{"formula": "KAlSbH", "sg": "R3m", "case": "+2% biaxial strain in the (0001) plane, other dimensions held", "xc": "r2SCAN", "static dielectric constant ε_0": 10}
{"formula": "GaAlPSb", "sg": "Pmm2", "case": "+2% biaxial strain in the (010) plane", "xc": "WC", "theoretical bandgap energy [eV]": 0.0}
{"formula": "N2SSbZr4", "sg": "P-6m2", "xc": "LDA", "atomic volume [A^3/atom]": 15}
{"formula": "ordered Ga0.5Al0.5Sb", "sg": "C2/m", "xc": "PET-OMat-S+D3(BJ) (machine-learned potential)", "Debye temperature derived from elastic moduli [K]": 246.7}
{"formula": "K2YbCl4", "sg": "I4/mmm", "xc": "PET-OMat-S (machine-learned potential)", "remark": "without LO-TO splitting", "highest phonon wavenumber at q = 0 (without LO–TO splitting) [1/cm]": 271}
{"formula": "BaCaN12", "sg": "Pm", "xc": "optB88-vdW", "atomic volume [A^3/atom]": 15}
{"formula": "Cr3V", "sg": "Fm-3m", "xc": "r2SCAN", "bulk modulus B [GPa]": 264}
{"formula": "Sn2Si3C4Ge", "sg": "P3m1", "xc": "HSE06", "atomic volume [A^3/atom]": 14}